{"compound": "Pt12ZnAl3", "space_group": "P4/mmm", "method": "PBE", "E_form [eV per atom]": -0.60}
{"compound": "In₃GaAl₂Sb₆", "space_group": "P3m1", "method": "PBE", "remark": "doubtful: it includes the strain energy of another functional's geometry", "E_form [eV per atom]": -0.13}
{"compound": "ReSSe", "space_group": "R3m", "method": "PET-MAD-S 1.6 (machine-learned potential)", "remark": "doubtful: it includes the strain energy of another functional's geometry", "E_form [eV per atom]": -0.19}
{"compound": "Cs2Ag2TiTe4", "space_group": "P42/mcm", "method": "LDA", "remark": "doubtful: it includes the strain energy of another functional's geometry", "E_form [eV per atom]": -0.72}
{"compound": "RuCoPdSi6", "space_group": "I4mm", "method": "PBEsol", "remark": "doubtful: it includes the strain energy of another functional's geometry", "E_form [eV per atom]": -0.38}
{"compound": "Ru₅Co", "space_group": "P3̄m1", "method": "WC", "E_form [eV per atom]": 0.06}
{"compound": "LuCoGe", "space_group": "Pnma", "method": "PBE", "E_form [eV per atom]": -0.69}
{"compound": "PtNiGeSi", "space_group": "P21", "method": "PBE", "E_form [eV per atom]": -0.31}